Simulation summary

crystal  case  method  remark  relative energy with respect to the ferroelectric Pca2_1 phase [meV per formula unit]
ZrO2 in the tetragonal P42/nmc structure with Y replacing 6.25% of the cations and F replacing 3.12% of the anions  fully relaxed Zr30Y2O62F2 supercell, one special quasi-random structure  LDA  the same calculation in r2SCAN+rVV10 missed its lab check  9.6
antipolar ZrO2 (orthorhombic, Pbca, No. 61) with cation-site occupancies of 6.25% Al and 6.25% Sc and a compensating O-site vacancy fraction of 3.12%  fully relaxed Zr28Al2Sc2O62 supercell, one special quasi-random structure  HSE06 on r2SCAN+rVV10 geometries  not checked against measurements; a more distorted form of the stress-free polar phase is lower  2.8
tetragonal P42/nmc HfO2 with Fe substituting 6.25% of the cation sites and charge-compensating vacancies on 1.56% of the O sites  fully relaxed Hf30Fe2O63 supercell, one special quasi-random structure  LDA  the same calculation in r2SCAN+rVV10 missed its lab check; the tetragonal cell is distorted, and is tetragonal only on average  23.0
tetragonal (P42/nmc) HfO2 co-doped with La on 12.5% and Ti on 6.25% of the cation sites, with compensating vacancies on 3.12% of the O sites  fully relaxed Hf26La4Ti2O62 supercell, one special quasi-random structure  LDA  the same calculation in r2SCAN+rVV10 missed its lab check; the polar phase is strongly distorted; the tetragonal cell is distorted, and is tetragonal only on average  -35.3
antipolar Pbca phase of HfO2 with In and Nb substituted on 12.5% and 12.5% of the cation sites, respectively  fully relaxed Hf24In4Nb4O64 supercell, one special quasi-random structure  LDA  not checked against measurements  -16.1
Co-doped antipolar orthorhombic Pbca Hf0.5Zr0.5O2 with 6.25% Co on the cation sites and 3.12% charge-compensating O vacancies on the O sites  fully relaxed Hf15Zr15Co2O62 supercell, one special quasi-random structure  r2SCAN+rVV10  not checked against measurements  -13.9
Mn-doped antipolar orthorhombic Pbca ZrO2 with 6.25% Mn on the cation sites and 3.12% charge-compensating O vacancies on the O sites  fully relaxed Zr30Mn2O62 supercell, one special quasi-random structure  r²SCAN  not checked against measurements  -7.8
antipolar orthorhombic (Pbca) ZrO2 with Al on 6.25% of the cation sites and Ta on 6.25% of the cation sites  stress-free, one quasi-random Zr28Al2Ta2O64 cell  r2SCAN+rVV10  not checked against measurements  7.5
monoclinic (P21/c) ZrO2 with Ta on 12.5% of the cation sites and N on 6.25% of the anion sites  stress-free, one quasi-random Zr28Ta4O60N4 cell  r2SCAN+rVV10  not checked against measurements  -46.2
antipolar ZrO2 (orthorhombic, Pbca, No. 61) with cation-site occupancies of 6.25% Gd and 3.12% Si and a compensating O-site vacancy fraction of 1.56%  fully relaxed Zr29Gd2SiO63 supercell, one special quasi-random structure  r2SCAN+rVV10  not checked against measurements  -2.4
antipolar orthorhombic (Pbca) ZrO2 with Al on 6.25% of the cation sites, Ce on 3.12% of the cation sites and compensating vacancies on 1.56% of the O sites  stress-free, one quasi-random Zr29Al2CeO63 cell  HSE06 on r2SCAN+rVV10 geometries  not checked against measurements  1.5
monoclinic (P21/c) HfO2 with Al on 12.5% and Ge on 6.25% of cation sites and compensating vacancies on 3.12% of O sites  fully relaxed Hf26Al4Ge2O62 supercell, one special quasi-random structure  r2SCAN+rVV10  not checked against measurements; the polar phase is strongly distorted  -66.3
tetragonal ZrO2 (P42/nmc) containing 12.5 at.% Ce (cation basis) aggregated on adjacent cation sites  Zr28Ce4O64 cell at its equilibrium lattice parameters  LDA  the same calculation in r2SCAN+rVV10 missed its lab check  -14.1
antipolar orthorhombic (Pbca) Hf0.5Zr0.5O2 with Ta on 6.25% of the cation sites and N on 3.12% of the anion sites  stress-free, one quasi-random Hf15Zr15Ta2O62N2 cell  HSE06 on r2SCAN+rVV10 geometries  not checked against measurements  -8.8
tetragonal (P42/nmc) ZrO2 with Ta on 12.5% of the cation sites and compensating vacancies on 3.12% of the cation sites  stress-free, one quasi-random Zr27Ta4O64 cell  LDA  the same calculation in r2SCAN+rVV10 missed its lab check  13.1
monoclinic (P21/c) HfO2 with Pb on 3.12% of the cation sites and compensating vacancies on 1.56% of the O sites  stress-free, one quasi-random Hf31PbO63 cell  r²SCAN  not checked against measurements  -45.3
nonpolar orthorhombic Pbcn polymorph of HfO2 at an Cd cation fraction of 6.25% and a compensating O-vacancy site fraction of 3.12%  fully relaxed Hf30Cd2O62 supercell, one special quasi-random structure  r2SCAN+rVV10  not checked against measurements  117.1
tetragonal (P42/nmc) ZrO2 co-doped with Al on 3.12% and Sc on 3.12% of the cation sites, with compensating vacancies on 1.56% of the O sites  fully relaxed Zr30AlScO63 supercell, one special quasi-random structure  r2SCAN+rVV10  this method missed its lab check  0.9
monoclinic P21/c phase of Hf0.5Zr0.5O2 with 12.5% substitutional Nb on the cation sublattice, compensated by vacancies on 3.12% of the same sublattice  fully relaxed Zr14Hf13Nb4O64 supercell, one special quasi-random structure  LDA  not checked against measurements  -52.1
monoclinic (P21/c) HfO2 with Gd on 6.25% and Sc on 6.25% of cation sites and compensating vacancies on 3.12% of O sites  fully relaxed Hf28Gd2Sc2O62 supercell, one special quasi-random structure  r2SCAN+rVV10  not checked against measurements  -31.0
tetragonal (P42/nmc) HfO2 with Al on 3.12% of the cation sites and F on 1.56% of the anion sites  stress-free, one quasi-random Hf31AlO63F cell  GGA-PBEsol  the same calculation in r2SCAN+rVV10 missed its lab check; the tetragonal cell is distorted, and is tetragonal only on average  49.7
Mg-doped antipolar orthorhombic Pbca HfO2 with 3.12% Mg on the cation sites and 1.56% charge-compensating O vacancies on the O sites  fully relaxed Hf31MgO63 supercell, one special quasi-random structure  r²SCAN  not checked against measurements  -12.8
non-polar orthorhombic (Pbcn) Hf0.5Zr0.5O2 with Lu on 3.12% of the cation sites and Ta on 3.12% of the cation sites  stress-free, one quasi-random Hf15Zr15LuTaO64 cell  r²SCAN  not checked against measurements  40.4
tetragonal P42/nmc phase of Hf0.5Zr0.5O2 with Si on 3.12% of the cation sublattice and charge-uncompensated vacancies on 1.56% of the O sublattice  fully relaxed Zr16Hf15SiO63 supercell, one special quasi-random structure  r²SCAN  the same calculation in r2SCAN+rVV10 missed its lab check  13.5